Relaxed structures from a DFT study of interstitial H near the interface of SiO2 on the polar faces of Al0.25Ga0.75N

They can include metastable forms and reference structures, such as a clean host or a free molecule. Learned potentials proposed many of the starting structures, and made any amorphous part.

A periodic cell (Al20Ga59H7N75O73Si33, net moment 1 μB), relaxed in r2SCAN:
267
Lattice="11.4786 0 0 -0.4415 11.4701 0 0.8757 -0.6175 24.9292" pbc="T T T"
N 2.292 8.836 0.43
N 8.489 7.17 0.485
N 4.624 11.065 0.57
N 9.401 4.148 0.675
N 6.242 4.882 0.729
N 3.29 5.712 0.706
N 0.148 6.438 0.688
N 5.418 7.927 0.671
N 1.034 3.389 0.847
N 10.754 9.559 0.844
N 7.783 10.317 0.838
N 1.878 0.407 0.86
N 10.373 1.126 0.928
N 7.225 1.897 0.862
N 4.13 2.695 0.948
Ga 8.029 5.398 1.247
Ga 1.91 7.026 1.242
Ga 10.287 7.707 1.228
Ga 4.091 9.301 1.188
Ga 6.791 0.078 1.344
Ga 3.743 0.846 1.302
Ga 11.151 4.693 1.332
Ga 7.212 8.508 1.304
Al 1.052 10.059 1.285
Ga 9.013 2.386 1.402
Ga 2.785 3.976 1.429
Al 5.021 6.164 1.353
Al 9.484 10.848 1.436
Al 0.594 1.65 1.456
Ga 5.909 3.163 1.493
N 8.039 5.445 3.237
N 5.028 6.196 3.245
N 1.941 7.006 3.221
N 10.266 7.721 3.208
N 4.111 9.256 3.182
N 1.107 9.977 3.202
N 6.778 0.088 3.296
N 3.725 0.861 3.279
N 0.63 1.643 3.319
N 8.976 2.402 3.347
N 11.168 4.685 3.279
N 7.147 8.48 3.256
N 9.445 10.791 3.309
N 5.913 3.2 3.407
N 2.81 4.01 3.363
Ga 1.952 0.325 3.875
Ga 10.327 1.121 3.927
Ga 4.121 2.66 3.941
Ga 1.035 3.438 3.943
Ga 9.393 4.206 3.922
Al 6.326 4.969 3.913
Al 3.268 5.775 3.904
Ga 0.153 6.479 3.866
Ga 8.507 7.222 3.888
Al 5.399 7.981 3.858
Al 2.398 8.744 3.874
Ga 10.786 9.498 3.86
Ga 7.659 10.268 3.913
Ga 4.575 11.03 3.908
Ga 7.213 1.87 3.964
H 3.7 7.515 4.69
N 1.939 0.344 5.823
N 6.328 4.973 5.813
N 3.231 5.742 5.83
N 0.188 6.451 5.846
N 8.529 7.246 5.846
N 5.432 8.032 5.797
N 2.394 8.751 5.829
N 10.774 9.514 5.811
N 10.32 1.113 5.864
N 7.193 1.839 5.902
N 4.117 2.647 5.883
N 0.994 3.444 5.877
N 9.444 4.215 5.871
N 7.626 10.312 5.873
N 4.601 11.008 5.88
Al 1.923 6.981 6.433
Ga 9.432 10.783 6.448
Al 6.767 0.088 6.483
Ga 3.702 0.84 6.477
Ga 0.617 1.624 6.472
Ga 8.983 2.399 6.456
Ga 5.9 3.187 6.487
Ga 2.779 3.945 6.461
Al 11.184 4.698 6.453
Ga 8.083 5.464 6.516
Ga 5.018 6.242 6.514
Ga 10.308 7.744 6.458
Ga 7.194 8.511 6.504
Al 4.145 9.263 6.464
Ga 1.047 10.043 6.462
N 11.187 4.67 8.339
N 1.931 6.962 8.332
N 6.764 0.108 8.381
N 3.676 0.887 8.435
N 0.653 1.579 8.418
N 8.981 2.386 8.377
N 5.869 3.229 8.444
N 2.813 3.917 8.397
N 10.282 7.773 8.408
N 4.182 9.235 8.375
N 1.068 10.099 8.429
N 9.443 10.769 8.387
N 8.039 5.445 8.471
N 5.065 6.247 8.507
N 7.14 8.483 8.47
Al 4.121 2.676 8.945
Ga 0.12 6.464 8.948
Ga 2.382 8.763 8.924
Ga 10.313 1.104 8.976
Ga 7.212 1.91 9.025
Ga 1.033 3.392 9.041
Ga 9.42 4.166 9.021
Ga 3.277 5.684 9.037
Ga 7.663 10.286 9.007
Ga 4.565 11.046 9.034
Al 1.961 0.373 9.053
Al 6.325 4.95 9.138
Ga 8.521 7.241 9.109
Ga 10.78 9.539 9.081
Al 5.427 8.01 9.157
N 4.091 2.729 10.783
N 10.306 1.12 10.882
N 9.438 4.104 10.933
N 0.157 6.49 10.872
N 2.365 8.689 10.861
N 7.698 10.292 10.926
N 1.996 0.392 11.004
N 7.259 1.916 10.977
N 0.996 3.31 10.987
N 3.207 5.722 11.024
N 4.537 11.025 11.023
N 6.321 4.932 11.1
N 8.542 7.244 11.051
N 10.832 9.58 11.082
Al 1.879 6.955 11.193
N 5.348 8.08 11.151
Ga 6.799 0.115 11.527
Ga 3.809 1.004 11.516
Ga 11.202 4.673 11.525
Ga 9.438 10.833 11.543
Al 0.555 1.541 11.567
Al 9.025 2.369 11.561
Ga 5.825 3.083 11.583
Ga 1.183 10.055 11.582
Ga 2.752 3.892 11.659
Ga 8.166 5.408 11.666
Ga 10.336 7.741 11.75
Ga 7.224 8.54 11.692
Al 3.948 9.338 11.664
Ga 4.979 6.215 11.803
O 5.075 1.973 13.035
O 2.679 9.759 13.112
O 11.719 0.955 13.185
H 2.802 3.781 13.178
O 6.95 -0.064 13.298
O 9.313 2.131 13.254
O 11.396 5.138 13.265
H 10.542 7.855 13.263
O 8.699 5.256 13.381
O 7.532 8.912 13.461
O 4.992 6.031 13.63
O 9.094 11.034 13.745
Si 10.301 1.081 13.965
Si 7.509 10.408 14.046
Si 10.09 5.236 14.191
Si 5.21 2.271 14.645
O 3.275 7.697 14.605
Si 3.01 9.281 14.682
O 6.388 3.412 14.765
O 4.404 10.04 14.911
Si 4.141 6.359 14.959
O 3.737 2.717 15.146
O 10.157 3.999 15.224
O 2.998 5.232 15.245
O 10.104 6.551 15.176
O 10.629 1.456 15.501
O 5.616 1.016 15.567
O 6.929 10.475 15.568
O 1.157 3.236 15.682
Si 2.691 3.748 15.821
O 1.895 9.547 15.822
O 7.757 5.59 15.89
Si 5.382 10.915 15.858
Si 11.07 2.953 16.014
Si 7.125 4.076 16.061
O 5.043 6.595 16.328
Si 8.953 6.669 16.287
O 8.641 8.267 16.517
O 10.924 9.66 16.645
O 8.134 3.009 16.74
O 5.921 4.277 17.134
Si 0.971 9.394 17.164
O 4.891 10.565 17.349
O 2.976 3.78 17.39
Si 9.476 9.395 17.35
O 10.625 3.064 17.58
O 8.616 10.747 17.631
Si 5.585 5.774 17.657
O 9.468 6.181 17.745
O 1.071 7.933 17.906
Si 9.068 2.969 18.078
O 1.441 10.536 18.238
O 6.916 6.286 18.484
Si 3.129 4.612 18.745
O 4.382 5.646 18.718
O 9.88 8.91 18.848
Si 5.373 -0.455 18.902
O 8.882 1.591 18.879
Si 8.425 5.784 18.923
Si 8.474 0.04 18.962
O 1.822 5.539 18.966
O 4.484 0.894 19.103
O 8.573 4.17 19.065
O 6.9 -0.065 19.168
Si 1.378 7.064 19.27
Si 1.687 -0.369 19.762
O 3.398 3.439 19.811
O 4.449 9.729 19.785
O 2.1 1.182 19.962
O 2.601 7.815 20.011
Si 3.586 1.857 20.071
Si 9.956 9.84 20.186
O 11.191 10.873 20.179
O 8.898 6.503 20.287
O 11.572 6.883 20.263
O 8.657 10.78 20.27
Si 3.269 9.108 20.715
O 2.148 10.271 20.813
Si 10.186 7.124 21.055
O 10.052 8.717 21.324
O 4.345 1.89 21.493
O 5.789 -0.264 22.071
O 3.643 8.658 22.236
Si 5.251 1.152 22.584
O 10.108 6.452 22.561
O 6.153 8.633 23.144
O 5.347 4.165 23.226
O 1.547 7.312 23.228
O 11.482 4.263 23.268
O 2.751 4.704 23.326
O 6.454 1.922 23.361
O 10.198 1.902 23.375
O 8.782 4.093 23.366
O 7.403 6.247 23.384
O 1.551 0.883 23.494
O 4.688 6.596 23.52
Si 2.689 8.382 23.539
Ga 6.027 10.372 23.511
O 8.214 -0.568 23.556
O 8.738 8.323 23.562
O 10.348 10.34 23.615
O 4.132 0.649 23.727
Ga 7.021 3.703 23.714
Ga 1.183 5.568 23.663
Si 8.959 6.737 23.673
O 1.996 9.865 23.656
Si 10.209 3.45 23.785
Si 4.204 5.066 23.833
Si 6.154 7.23 23.822
Ga 11.286 0.585 23.876
Si 2.718 -0.057 24.027
Si 8.873 9.85 23.994
H 8.066 1.252 24.765
H 1.941 2.759 24.751
H 11.576 9.036 24.752
H 5.093 2.124 24.863

A periodic cell (Al20Ga59H7N75O73Si33, charge +1), relaxed in r2SCAN:
267
Lattice="11.4786 0 0 -0.4415 11.4701 0 0.8757 -0.6175 24.9292" pbc="T T T"
N 2.288 8.845 0.427
N 8.5 7.173 0.472
N 4.625 11.082 0.554
N 9.403 4.162 0.682
N 6.239 4.901 0.743
N 3.294 5.728 0.721
N 0.162 6.452 0.7
N 5.423 7.944 0.675
N 1.034 3.403 0.844
N 10.75 9.568 0.833
N 7.789 10.343 0.817
N 1.878 0.422 0.853
N 10.374 1.139 0.914
N 7.224 1.913 0.856
N 4.131 2.711 0.943
Ga 8.03 5.41 1.24
Ga 10.294 7.716 1.217
Ga 4.081 9.325 1.158
Ga 6.792 0.091 1.321
Ga 3.742 0.86 1.278
Ga 11.153 4.707 1.328
Ga 1.919 7.041 1.254
Ga 7.241 8.53 1.25
Al 1.047 10.075 1.262
Al 0.593 1.663 1.441
Ga 9.015 2.396 1.389
Ga 2.784 3.985 1.419
Al 5.021 6.183 1.357
Al 9.487 10.864 1.417
Ga 5.909 3.177 1.489
N 8.032 5.455 3.242
N 10.278 7.725 3.205
N 7.192 8.505 3.204
N 4.088 9.267 3.163
N 1.096 9.993 3.186
N 6.774 0.096 3.282
N 3.719 0.874 3.265
N 0.626 1.654 3.309
N 8.976 2.412 3.339
N 11.169 4.698 3.28
N 5.016 6.256 3.278
N 1.98 7.021 3.259
N 9.448 10.804 3.296
N 5.908 3.218 3.409
N 2.81 4.014 3.362
Al 5.443 8.069 3.705
Ga 10.781 9.507 3.847
Ga 1.946 0.336 3.859
Ga 10.326 1.13 3.914
Ga 7.214 1.878 3.943
Ga 4.119 2.663 3.93
Ga 1.027 3.442 3.93
Ga 9.392 4.214 3.914
Al 6.318 4.989 3.905
Al 3.273 5.762 3.891
Ga 0.167 6.488 3.865
Ga 8.519 7.227 3.87
Al 2.381 8.777 3.857
Ga 7.668 10.287 3.89
Ga 4.567 11.048 3.888
N 5.411 8.221 5.644
H 4.861 7.36 5.653
N 1.931 0.34 5.812
N 6.338 4.932 5.823
N 3.255 5.753 5.826
N 0.196 6.45 5.847
N 8.516 7.231 5.835
N 2.408 8.745 5.798
N 10.769 9.507 5.801
N 10.313 1.104 5.853
N 7.209 1.816 5.886
N 4.11 2.659 5.881
N 0.979 3.438 5.869
N 9.442 4.212 5.869
N 7.612 10.29 5.857
N 4.588 11.054 5.867
Al 1.927 6.994 6.431
Ga 9.425 10.773 6.439
Al 6.767 0.077 6.474
Ga 3.681 0.855 6.477
Ga 0.604 1.609 6.469
Ga 8.99 2.392 6.453
Ga 5.916 3.106 6.489
Ga 2.739 3.917 6.461
Al 11.18 4.699 6.453
Ga 8.096 5.453 6.53
Ga 10.306 7.74 6.453
Ga 7.203 8.494 6.494
Al 4.093 9.348 6.453
Ga 1.043 10.034 6.451
Ga 4.948 5.812 6.728
N 11.182 4.664 8.338
N 1.929 6.953 8.326
N 6.756 0.095 8.371
N 3.666 0.882 8.432
N 0.644 1.567 8.412
N 8.975 2.376 8.373
N 5.863 3.215 8.444
N 2.805 3.913 8.397
N 10.27 7.764 8.402
N 7.116 8.46 8.445
N 4.171 9.223 8.354
N 1.064 10.086 8.419
N 9.431 10.755 8.376
N 8.029 5.431 8.479
N 5.045 6.196 8.574
Ga 2.369 8.75 8.935
Ga 10.304 1.087 8.977
Ga 7.213 1.89 9.033
Al 4.112 2.665 8.958
Ga 1.017 3.376 9.047
Ga 9.421 4.152 9.028
Ga 0.113 6.461 8.952
Ga 7.654 10.27 9.001
Ga 4.557 11.042 9.035
Al 1.952 0.361 9.055
Ga 3.215 5.668 9.104
Ga 8.513 7.23 9.11
Ga 10.773 9.532 9.082
Al 6.347 4.908 9.201
Al 5.412 8.006 9.158
N 4.084 2.724 10.79
N 10.295 1.106 10.878
N 9.431 4.092 10.936
N 0.144 6.484 10.871
N 2.353 8.675 10.867
N 7.69 10.275 10.915
N 1.99 0.384 11.001
N 7.252 1.903 10.979
N 0.985 3.298 10.988
N 8.528 7.235 11.046
N 4.528 11.015 11.017
N 6.318 4.912 11.13
N 3.18 5.713 11.064
N 5.333 8.066 11.139
N 10.824 9.573 11.079
Al 1.854 6.952 11.252
Ga 6.793 0.098 11.525
Ga 3.802 0.995 11.529
Ga 11.194 4.665 11.533
Al 0.543 1.526 11.568
Al 9.02 2.356 11.565
Ga 5.817 3.061 11.61
Ga 1.174 10.051 11.597
Ga 9.427 10.822 11.557
Ga 2.736 3.868 11.684
Ga 8.168 5.4 11.681
Ga 7.212 8.53 11.691
Al 3.935 9.332 11.669
Ga 4.971 6.205 11.822
Ga 10.321 7.737 11.751
O 5.062 1.953 13.038
O 2.661 9.767 13.105
O 11.709 0.926 13.179
H 2.781 3.736 13.197
O 6.943 -0.079 13.292
O 9.31 2.115 13.254
O 11.417 5.148 13.263
H 10.528 7.854 13.264
O 8.724 5.26 13.381
O 7.519 8.898 13.456
O 4.99 6.024 13.638
O 9.083 11.018 13.734
Si 10.295 1.065 13.969
Si 7.495 10.392 14.049
Si 10.111 5.237 14.198
O 3.262 7.696 14.571
Si 5.208 2.267 14.652
O 6.389 3.407 14.747
Si 2.999 9.281 14.678
O 4.395 10.04 14.895
Si 4.125 6.361 14.961
O 3.738 2.72 15.146
O 10.169 3.986 15.209
O 2.983 5.232 15.236
O 10.12 6.548 15.182
O 10.628 1.444 15.5
O 5.617 1.011 15.566
O 6.914 10.461 15.567
O 1.158 3.22 15.68
Si 2.687 3.747 15.823
O 1.892 9.546 15.82
O 7.757 5.598 15.869
Si 5.367 10.908 15.858
Si 11.072 2.941 16.015
Si 7.121 4.085 16.045
O 5.021 6.611 16.326
Si 8.953 6.672 16.28
O 8.644 8.271 16.501
O 10.924 9.665 16.635
O 8.13 3.021 16.726
O 5.908 4.291 17.106
Si 0.967 9.398 17.163
Si 9.475 9.398 17.339
O 4.86 10.56 17.342
O 2.974 3.784 17.39
O 10.617 3.063 17.575
Si 5.574 5.781 17.648
O 8.616 10.751 17.614
O 9.461 6.182 17.739
O 1.071 7.936 17.9
Si 9.058 2.973 18.069
O 1.436 10.539 18.238
O 6.908 6.291 18.469
Si 3.123 4.617 18.745
O 4.379 5.646 18.716
O 9.878 8.914 18.838
Si 5.361 -0.454 18.895
Si 8.466 0.042 18.944
O 8.868 1.594 18.865
Si 8.415 5.786 18.913
O 1.816 5.543 18.964
O 6.892 -0.07 19.14
O 4.48 0.897 19.108
O 8.562 4.173 19.057
Si 1.373 7.068 19.264
Si 1.68 -0.365 19.761
O 3.389 3.444 19.811
O 4.445 9.731 19.784
O 2.092 1.186 19.963
O 2.593 7.817 20.013
Si 3.577 1.863 20.07
Si 9.947 9.846 20.176
O 11.184 10.875 20.181
O 8.885 6.505 20.278
O 11.563 6.893 20.253
O 8.648 10.786 20.255
Si 3.262 9.113 20.708
O 2.142 10.276 20.814
Si 10.175 7.131 21.036
O 10.031 8.722 21.316
O 4.333 1.904 21.497
O 5.792 -0.243 22.054
O 3.641 8.668 22.234
O 10.106 6.456 22.544
Si 5.25 1.168 22.576
O 6.154 8.644 23.147
O 5.346 4.177 23.24
O 1.539 7.323 23.23
O 11.486 4.277 23.283
O 2.752 4.71 23.345
O 6.453 1.937 23.361
O 10.191 1.919 23.382
O 8.784 4.118 23.385
O 7.4 6.255 23.384
O 8.218 -0.555 23.535
O 1.555 0.9 23.489
O 4.686 6.609 23.53
Si 2.685 8.391 23.53
Ga 6.032 10.388 23.485
O 8.74 8.326 23.57
O 10.355 10.352 23.597
O 4.14 0.652 23.727
Ga 7.022 3.717 23.71
Ga 1.188 5.582 23.664
Si 8.962 6.736 23.655
O 1.992 9.874 23.663
Si 10.211 3.465 23.79
Si 4.205 5.08 23.841
Si 6.154 7.241 23.819
Ga 11.288 0.599 23.855
Si 2.719 -0.045 24.017
Si 8.878 9.864 23.969
H 1.941 2.778 24.747
H 11.57 9.042 24.74
H 8.061 1.273 24.759
H 5.1 2.144 24.858

A periodic cell (Al20Ga59H7N75O73Si33, net moment 1 μB), relaxed in r2SCAN:
267
Lattice="11.4786 0 0 -0.4415 11.4701 0 0.8757 -0.6175 24.9292" pbc="T T T"
N 2.273 8.834 0.418
N 8.464 7.165 0.477
N 4.601 11.043 0.577
N 9.372 4.143 0.668
N 6.213 4.882 0.738
N 3.262 5.7 0.7
N 0.117 6.433 0.666
N 5.393 7.912 0.677
N 1.855 0.402 0.843
N 0.989 3.37 0.802
N 10.729 9.553 0.828
N 7.758 10.308 0.831
N 10.342 1.117 0.913
N 7.198 1.891 0.863
N 4.126 2.667 0.918
Ga 8.005 5.397 1.245
Ga 1.874 7.03 1.211
Ga 10.261 7.703 1.214
Ga 4.07 9.282 1.206
Ga 6.768 0.071 1.344
Ga 3.721 0.827 1.297
Ga 2.753 3.927 1.347
Ga 11.127 4.687 1.314
Ga 7.191 8.5 1.3
Al 1.026 10.055 1.266
Al 0.563 1.637 1.437
Ga 8.987 2.379 1.395
Al 4.987 6.157 1.369
Al 9.458 10.84 1.425
Ga 5.888 3.161 1.5
N 8.01 5.448 3.234
N 1.912 7.029 3.179
N 10.242 7.722 3.194
N 7.132 8.474 3.249
N 4.089 9.211 3.216
N 1.081 9.979 3.185
N 6.754 0.082 3.297
N 3.71 0.839 3.272
N 0.598 1.624 3.299
N 8.951 2.397 3.34
N 2.767 3.94 3.271
N 11.146 4.683 3.262
N 4.951 6.2 3.286
N 9.421 10.785 3.297
N 5.889 3.207 3.413
Al 3.152 5.711 3.76
Ga 1.931 0.321 3.864
Ga 10.3 1.113 3.919
Ga 4.097 2.647 3.92
Ga 1.001 3.415 3.919
Ga 9.37 4.203 3.912
Al 6.297 4.979 3.931
Ga 0.123 6.48 3.852
Ga 8.491 7.221 3.889
Al 5.402 7.972 3.875
Al 2.359 8.749 3.855
Ga 10.763 9.497 3.852
Ga 7.641 10.267 3.909
Ga 4.555 11.007 3.915
Ga 7.188 1.87 3.968
N 2.781 5.628 5.588
N 1.935 0.336 5.814
N 6.405 4.97 5.825
N 0.089 6.465 5.833
N 8.508 7.259 5.85
N 5.466 8.067 5.787
N 2.398 8.72 5.791
N 10.772 9.52 5.805
N 10.3 1.104 5.854
N 7.175 1.844 5.906
N 4.106 2.659 5.867
N 0.937 3.39 5.854
N 9.453 4.195 5.859
N 7.631 10.336 5.868
N 4.59 11 5.886
H 3.711 5.904 6.024
Ga 2.704 3.885 6.437
Al 11.176 4.686 6.439
Al 1.805 7.003 6.395
Ga 1.059 10.03 6.446
Ga 9.434 10.788 6.448
Al 6.759 0.093 6.484
Ga 3.699 0.841 6.469
Ga 0.591 1.595 6.466
Ga 8.972 2.393 6.455
Ga 5.894 3.208 6.495
Ga 8.144 5.457 6.526
Ga 10.271 7.763 6.463
Ga 7.209 8.555 6.508
Al 4.145 9.237 6.459
Ga 5.305 6.326 6.699
N 11.208 4.671 8.329
N 1.953 6.963 8.293
N 6.776 0.114 8.384
N 3.688 0.898 8.428
N 0.667 1.581 8.414
N 8.994 2.389 8.378
N 2.835 3.933 8.37
N 10.296 7.78 8.414
N 4.204 9.231 8.38
N 1.089 10.096 8.416
N 9.461 10.777 8.388
N 5.889 3.245 8.455
N 8.078 5.448 8.485
N 7.166 8.504 8.479
N 5.178 6.282 8.667
Al 4.139 2.69 8.941
Ga 0.139 6.465 8.941
Ga 2.403 8.758 8.916
Al 1.975 0.374 9.044
Ga 10.328 1.111 8.98
Ga 7.224 1.914 9.029
Ga 1.055 3.399 9.035
Ga 9.451 4.165 9.029
Ga 3.331 5.704 9
Ga 7.685 10.302 9.016
Ga 4.574 11.052 9.029
Ga 8.538 7.25 9.124
Ga 10.799 9.545 9.079
Al 6.387 4.94 9.207
Al 5.47 8.056 9.227
N 4.114 2.737 10.78
N 10.325 1.127 10.885
N 9.465 4.108 10.942
N 0.183 6.493 10.866
N 2.388 8.691 10.858
N 7.72 10.299 10.935
N 2.01 0.395 10.996
N 7.279 1.918 10.983
N 1.022 3.316 10.981
N 3.236 5.73 11.002
N 4.551 11.034 11.021
N 8.562 7.25 11.066
N 10.85 9.586 11.081
N 6.359 4.92 11.151
Al 1.906 6.955 11.188
N 5.373 8.109 11.2
Ga 6.814 0.117 11.531
Ga 3.821 1.011 11.505
Ga 11.231 4.678 11.529
Ga 9.459 10.841 11.548
Al 0.575 1.548 11.564
Al 9.044 2.374 11.567
Ga 5.846 3.078 11.605
Ga 2.779 3.906 11.649
Ga 1.201 10.056 11.577
Ga 8.199 5.412 11.689
Ga 10.362 7.746 11.749
Ga 7.253 8.551 11.72
Al 3.962 9.353 11.681
Ga 5.004 6.222 11.805
O 5.09 1.973 13.04
O 2.686 9.766 13.113
O 11.74 0.972 13.186
H 2.827 3.808 13.169
O 6.966 -0.067 13.302
O 9.331 2.142 13.26
O 11.432 5.145 13.269
H 10.582 7.856 13.261
O 8.739 5.268 13.398
O 7.575 8.92 13.484
O 4.998 6.037 13.633
O 9.115 11.049 13.75
Si 10.322 1.094 13.969
Si 7.532 10.418 14.057
Si 10.13 5.246 14.203
Si 5.227 2.279 14.649
O 3.285 7.708 14.611
Si 3.019 9.291 14.684
O 6.408 3.418 14.764
O 4.413 10.054 14.908
Si 4.149 6.368 14.962
O 3.755 2.73 15.145
O 10.188 4.008 15.234
O 3.004 5.243 15.249
O 10.138 6.559 15.191
O 10.649 1.462 15.507
O 5.631 1.026 15.573
O 6.942 10.485 15.575
O 1.178 3.234 15.694
Si 2.709 3.757 15.825
O 1.904 9.556 15.824
O 7.778 5.597 15.889
Si 5.393 10.923 15.859
Si 11.092 2.955 16.026
Si 7.143 4.084 16.06
O 5.053 6.603 16.329
Si 8.974 6.674 16.29
O 8.654 8.27 16.52
O 10.931 9.669 16.643
O 8.152 3.017 16.739
O 5.937 4.286 17.131
Si 0.976 9.4 17.163
O 4.897 10.568 17.347
O 3.001 3.789 17.392
Si 9.485 9.4 17.352
O 10.639 3.064 17.59
O 8.624 10.751 17.634
Si 5.598 5.781 17.656
O 9.483 6.185 17.75
O 1.072 7.937 17.903
Si 9.08 2.973 18.081
O 1.444 10.539 18.239
O 6.929 6.294 18.482
Si 3.143 4.623 18.746
O 4.398 5.653 18.722
O 9.892 8.916 18.849
Si 5.377 -0.45 18.899
O 8.888 1.594 18.881
Si 8.435 5.788 18.923
Si 8.48 0.044 18.964
O 1.834 5.549 18.963
O 4.487 0.899 19.095
O 8.583 4.175 19.067
O 6.904 -0.059 19.168
Si 1.379 7.071 19.269
Si 1.69 -0.358 19.759
O 3.404 3.448 19.813
O 4.454 9.734 19.781
O 2.098 1.195 19.946
O 2.595 7.831 20.011
Si 3.586 1.864 20.061
Si 9.964 9.844 20.189
O 11.196 10.88 20.184
O 8.9 6.508 20.288
O 11.574 6.879 20.263
O 8.662 10.781 20.272
Si 3.271 9.121 20.712
O 2.159 10.293 20.813
Si 10.189 7.125 21.056
O 10.062 8.719 21.325
O 4.341 1.887 21.484
O 5.779 -0.274 22.067
O 3.639 8.667 22.235
Si 5.236 1.141 22.576
O 10.099 6.451 22.562
O 5.326 4.162 23.219
O 1.542 7.301 23.209
O 6.138 8.622 23.151
O 11.459 4.25 23.257
O 2.73 4.696 23.317
O 6.432 1.917 23.359
O 10.168 1.897 23.366
O 8.756 4.09 23.363
O 7.382 6.24 23.384
O 1.524 0.869 23.475
O 4.665 6.592 23.517
O 8.717 8.318 23.549
Si 2.676 8.378 23.528
Ga 5.999 10.359 23.516
O 8.184 -0.572 23.558
Ga 1.158 5.561 23.644
O 1.967 9.854 23.645
O 10.317 10.335 23.602
O 4.109 0.633 23.707
Ga 6.997 3.703 23.717
Si 8.939 6.733 23.666
Si 10.183 3.443 23.778
Si 4.182 5.061 23.825
Si 6.132 7.22 23.827
Ga 11.258 0.579 23.863
Si 2.693 -0.067 24.01
Si 8.844 9.845 23.987
H 1.866 2.731 24.705
H 11.55 9.033 24.736
H 8.033 1.247 24.767
H 5.134 2.072 24.837
